DFT results

Task: estimate the HSE result for interstitial Al in GaAs.
Answer: distance from the Al atom to its nearest neighbour, As (charge +3) 2.46 Å